First-principles data

Q: What does BLYP give for Hg substituting for In in SrScPt2In (I-4m2) (1 in 5) (remark: doubtful: it includes the strain energy of another functional's geometry)?
A: The substitution energy is 0.1 eV.

Q: What does MS1 give for a Cl substitutional on Se (site 1 of 3) in Bi₃AsSe₃ (P2₁/m) (1 out of 12) (remark: doubtful: it includes the strain energy of another functional's geometry)?
A: The substitution energy is -0.9 eV.

Task: estimate the r²SCAN result for La₃MoW₂N₆ (C2/m).
Answer: volume 14 Å³ per atom

Task: estimate the PET-OMAD-S (machine-learned potential) result for the (110) surface of LaSc5Al4 (P4/mmm) (9.5 Å film).
Answer: surface energy 1.2 J/m²

Q: What does GGA-PBEsol give for a W substitutional on Cr in CrN (chromium nitride) (I4/m) (1 out of 12)?
A: The density of states within about 0.4 eV of the Fermi level is 0.693 states/eV per atom.

Task: estimate the LDA result for a TiNbMnRu(110) slab (F4̄3m) (8.6 Å thick layer).
Answer: density of states within about 0.2 eV of the Fermi level 0.933 states/eV per atom

Q: What does HSE give for a Li₂NiO₃(010) slab (C2/m) (8.4 Å thick layer) (remark: doubtful: differences from other cells or methods may come from unequal k-meshes, smearings or other settings)?
A: The ionization potential is 6.6 eV.

Q: What does PET-OMat-S (machine-learned potential) give for a Zn substitutional on Cd (site 3 of 3) in CuCd₆InO₈ (P4̄2m) (1 out of 12)?
A: The substitution energy is -0.8 eV.

Task: estimate the r²SCAN result for a neutral vacant Cs site (18-fold site) in ordered Cs₁.₅Li₁.₅As (R3̄m) (32-atom supercell, referenced to the pure elements).
Answer: defect formation energy 1.8 eV

Q: What does SG4 give for a Zr₂PdSi₂(100) slab (Immm) (5.7 Å thick layer) (remark: doubtful: it includes the strain energy of another functional's geometry)?
A: The surface energy is 2.4 J/m².

Q: What does v2-sregTM give for a H substitutional on N (next to 3 Hf and 3 Zr) in Hf₂ZrN₂ (R3m) (1 out of 14)?
A: The density of states within about 0.4 eV of the Fermi level is 0.433 states/eV per atom.

Q: What does GGA-PBEsol give for a Cu substitutional on Co in Mn₃Co (Pm3̄m) (1 out of 8) (remark: doubtful)?
A: The density of states within about 0.4 eV of the Fermi level is 1.254 states/eV per atom, the spin polarisation near the Fermi level is 1.32 %, the net spin moment of the cell is 3.114 μB and the largest spin moment on one atom is 0.915 μB.

Task: estimate the CAM-B3LYP+SOC result for stannite copper zinc germanium sulfide.
Answer: calculated widest gap near the Fermi level 4.479 eV and calculated gap between filled and empty levels 4.479 eV
In the lab, Cu2ZnGeS4 (I-42m) shows a band gap of 2.25 eV (stannite, 300 K, direct).

Q: What does r²SCAN+rVV10 give for Cr₅WOs₂S₈ (P1) (remark: doubtful: it includes the strain energy of another functional's geometry)?
A: The energy of mixing from W3OsS4 and Cr3OsS4 in the P-1 structure is 3.744 meV/atom.

Task: estimate the SevenNet-l3i5 (machine-learned potential) result for Nb₂Rh₃Zn (P4/mmm).
Answer: elastic constant C44 64.03 GPa, Poisson's ratio (Hill average) 0.383, longitudinal speed of sound in a polycrystal 4.942 km/s, transverse speed of sound in a polycrystal 2.150 km/s and elastic Debye temperature 290.0 K

Q: What does rVV10 give for a sheet of Ga3TeSeS (Cm) (2 layers)?
A: The calculated smallest direct gap is 0.870 eV.